First-principles data

formula	system	functional	remark	result
freestanding (001)-oriented tetragonal Hf₀.₅Zr₀.₅O₂ (P42/nmc) thin film with a thickness of 8 cation layers	hkl for a 3.6 × 3.6 × 5.2 Å cell, Hf/Zr planes alternating, 2 × (O → 2 F) per face per 26 Å²	one-shot HSE06 on r²SCAN+rVV10 orbitals and geometries	this method missed its lab check; it may have no barrier to the lower form; only metastable; the k-mesh can miss a band edge	IP (bulk VBM, higher-vacuum-level side) 9.51 eV; ionisation potential from the bulk valence band maximum at the lower-vacuum-level face 9.47 eV
free-standing (101) slab of monoclinic (P21/c) HfO₂ with 3 cation layers	bare surfaces	r²SCAN+rVV10	not checked against measurements; the film left that phase as it relaxed, and what it became depends on the search; the k-mesh can miss a band edge	average ionization potential of the two surfaces 9.07 eV; theoretical electronic band gap (counting any surface states) 5.5 eV